DFT results

Formula & Symmetry & Case & expt. & Theory & Remark & Result \\
\hline
rhombohedral K4ZnBiAs & R3m, #160 & +1% (10-10) biaxial strain & - & GGA-PBE & - & lattice parameter c 28.70 Å; crystal density 2.828 g/cm3; mean nearest-neighbour (NN) spacing 3.053 Å; shortest As–neighbor distance in the first coordination shell 2.321 Å; maximum first-shell bond length around arsenic 2.321 Å; strain perpendicular to the (10-10) plane -0.543 % \\
Fe2PtPd & P4/mmm & spins alternating (100) planes & - & GGA-PBEsol & - & lattice parameter c 3.877 Å; crystal density 12.94 g/cm3; mean nearest-neighbour (NN) spacing 2.621 Å \\
tetragonal Pb2FeNbO6 & P4/mmm, #123 & +0.5% (100) biaxial strain & unstrained PbNb0.5Fe0.5O3 (alloy, rhombohedral perovskite, R3m): density = 8.47 g/cm³ (ceramic, 298 K, X-ray density, X-ray diffraction) & GGA-PBE & - & lattice parameter c 8.244 Å; crystal density 8.336 g/cm3; mean nearest-neighbour (NN) spacing 2.131 Å; shortest Pb–neighbor distance in the first coordination shell 2.683 Å; maximum first-shell bond length around lead 3.065 Å; strain perpendicular to the (100) plane -0.339 % \\
tetragonal HfZr4O10 & I4/m, #87 & +0.5% (100) biaxial strain & - & GGA-PBE & - & lattice parameter c 5.138 Å; crystal density 6.948 g/cm3; mean nearest-neighbour (NN) spacing 2.212 Å; shortest O–neighbor distance in the first coordination shell 2.208 Å; maximum first-shell bond length around oxygen 2.227 Å; strain perpendicular to the (100) plane -0.339 % \\
tetragonal Cu3PTe4 & I-42m, #121 & -2% (100) biaxial strain & - & r²SCAN & - & lattice parameter c 11.42 Å; crystal density 6.042 g/cm3; mean nearest-neighbour (NN) spacing 2.526 Å; shortest Te–neighbor distance in the first coordination shell 2.514 Å; maximum first-shell bond length around tellurium 2.571 Å; strain perpendicular to the (100) plane 2.332 % \\
tetragonal HfTlAlBi2 & P-4m2, #115 & -1.6% (100) biaxial strain & - & GGA-PBEsol & - & lattice parameter c 8.822 Å; crystal density 9.079 g/cm3; mean nearest-neighbour (NN) spacing 2.968 Å; shortest Bi–neighbor distance in the first coordination shell 2.929 Å; maximum first-shell bond length around bismuth 3.120 Å; strain perpendicular to the (100) plane 1.312 % \\
rhombohedral InGaO3 & R3c, #161 & +1% (10-10) biaxial strain & - & GGA-PBEsol & - & lattice parameter c 13.95 Å; crystal density 6.900 g/cm3; mean nearest-neighbour (NN) spacing 1.982 Å; shortest In–neighbor distance in the first coordination shell 2.120 Å; maximum first-shell bond length around indium 2.262 Å; strain perpendicular to the (10-10) plane -0.806 % \\
trigonal NiAgIn3 & P3m1, #156 & -0.5% (10-10) biaxial strain & - & GGA-PBE & - & lattice parameter c 5.518 Å; crystal density 8.223 g/cm3; mean nearest-neighbour (NN) spacing 2.733 Å; shortest Ni–neighbor distance in the first coordination shell 2.711 Å; maximum first-shell bond length around nickel 3.128 Å; strain perpendicular to the (10-10) plane 0.497 % \\
high quartz (silica) & - & -1% (10-10) biaxial strain & unstrained SiO2 (high-quartz, P6222): a = 5.038, c = 5.46 Å; unstrained SiO2 (β-quartz, P6222): density = 2.533 g/cm³ & r²SCAN & - & lattice parameter c 5.489 Å; crystal density 2.457 g/cm3; mean nearest-neighbour (NN) spacing 1.605 Å; shortest Si–neighbor distance in the first coordination shell 1.603 Å; maximum first-shell bond length around silicon 1.606 Å; strain perpendicular to the (10-10) plane 1.031 % \\
tetragonal Au2ZnGeS4 & I-42m, #121 & under 6 GPa pressure & - & GGA-PBEsol & doubtful & lattice parameter c 11.54 Å \\
rhombohedral CdCl2 (cadmium chloride) & R-3m, #166 & +1.5% axial strain in the [1-100] direction & unstrained CdCl2 (CdCl2 type, R-3m): a = 3.845, c = 17.457 Å; unstrained CdCl2 (R-3m): density = 4.05 g/cm³ (given as relative density) & PBE+D3(BJ) & - & lattice parameter c 17.38 Å; crystal density 4.037 g/cm3; mean nearest-neighbour (NN) spacing 2.651 Å; shortest Cd–neighbor distance in the first coordination shell 2.651 Å; maximum first-shell bond length around cadmium 2.674 Å; mean transverse normal strain -0.492 % \\
rhombohedral Li2TaNbO6 & R3, #146 & +0.5% (11-20) biaxial strain & - & GGA-PBE & - & lattice parameter c 14.03 Å; crystal density 5.833 g/cm3; mean nearest-neighbour (NN) spacing 1.939 Å; shortest Ta–neighbor distance in the first coordination shell 1.908 Å; maximum first-shell bond length around tantalum 2.131 Å; strain perpendicular to the (11-20) plane -0.305 % \\
rhombohedral Hf6NbC4N3 & R3m, #160 & -1% (11-20) biaxial strain & - & r²SCAN & - & lattice parameter c 54.71 Å; crystal density 12.57 g/cm3; mean nearest-neighbour (NN) spacing 2.244 Å; shortest Hf–neighbor distance in the first coordination shell 2.193 Å; maximum first-shell bond length around hafnium 2.344 Å; strain perpendicular to the (11-20) plane 0.565 % \\
tetragonal BaSrHf2O6 & P4/mmm, #123 & +1.6% axial strain in the [100] direction & - & GGA-PBEsol & - & lattice parameter c 8.226 Å; crystal density 7.939 g/cm3; mean nearest-neighbour (NN) spacing 2.228 Å; shortest Ba–neighbor distance in the first coordination shell 2.936 Å; maximum first-shell bond length around barium 2.970 Å; mean transverse normal strain -0.290 % \\
trigonal LaFe3O6 & P3m1, #156 & - & - & GGA-PBEsol & not the ground state; doubtful & lattice parameter c 12.14 Å \\
rhombohedral PbGeBiAs & R3m, #160 & -0.75% (10-10) biaxial strain & - & rev-vdW-DF2 & - & lattice parameter c 29.66 Å; crystal density 8.148 g/cm3; mean nearest-neighbour (NN) spacing 2.667 Å; shortest Ge–neighbor distance in the first coordination shell 2.442 Å; maximum first-shell bond length around germanium 2.448 Å; strain perpendicular to the (10-10) plane 0.481 % \\